First-principles data

iridium monoboride (IrB) (Cmcm, #63) was studied in r2SCAN, where its density of states within about 0.2 eV of the Fermi energy equals 0.112 states/eV per atom, its direction-averaged Drude plasma frequency equals 3.689 eV, its orientationally averaged ρλ figure of merit equals 29.20 10⁻¹⁶ Ω m² and its energy relative to the P4/nmm phase equals -44.75 meV per atom.

ScIn2Te2S2 (Cm, #8) was studied in HISS, where its density of states within about 0.2 eV of the Fermi energy equals 0.277 states/eV per atom.

Within optB88-vdW, BaAg2Si2 (I4/mmm, #139) is found to have a density of states within about 0.2 eV of the Fermi energy of 0.374 states/eV per atom.

Within r²SCAN+SOC, Mo4Cu (I4/m, #87) is found to have a density of states within about 0.2 eV of the Fermi energy of 0.800 states/eV per atom.

Within rSCAN, AlBNP (Pmm2, #25) (uniaxial [001] strain of +2.4%, laterally clamped) is found to have a density of states within about 0.2 eV of the Fermi energy of 0.168 states/eV per atom and a Fermi velocity averaged over the Fermi surface of 8.303 10⁵ m/s.

Within r²SCAN+SOC, Ti3Te (Pm-3m, #221) is found to have a density of states within about 0.2 eV of the Fermi energy of 1.231 states/eV per atom.

Within PBEsol, Si2GeSn (R3m, #160) ((0001)-plane biaxial strain: +2.4%) is found to have a density of states within about 0.2 eV of the Fermi energy of 0.051 states/eV per atom, a strain energy of 11.68 meV per atom and an average in-plane normal stress (+ tensile, − compressive) of 3.286 GPa.

Within WC, molybdenum diphosphide (MoP2) (C2/m, #12) ((001)-plane biaxial strain: -1.5%) is found to have a density of states within about 0.2 eV of the Fermi energy of 0.209 states/eV per atom, a strain energy of 7.467 meV per atom and an average in-plane normal stress (+ tensile, − compressive) of -5.811 GPa.

CsF2 (I4/mmm, #139) was studied in r2SCAN, where its density of states within about 0.2 eV of the Fermi energy equals 0.595 states/eV per atom and its Fermi velocity averaged over the Fermi surface equals 3.924 10⁵ m/s.

Within HSE06, PtCd5 (Cmmm, #65) is found to have a density of states within about 0.2 eV of the Fermi energy of 0.246 states/eV per atom.

BaBe2As2 (I4/mmm, #139) (at the lattice parameters of BaBe2P2) was studied in PBEsol, where its density of states within about 0.2 eV of the Fermi energy equals 0.067 states/eV per atom.

Within HSE12s, SrLaAu2P2 (P-3m1, #164) (uniaxial strain ε = -2.4% along [11-20]) is found to have a density of states within about 0.2 eV of the Fermi energy of 0.309 states/eV per atom, a strain energy of 5.980 meV per atom and a uniaxial normal stress (compression negative) of -3.405 GPa.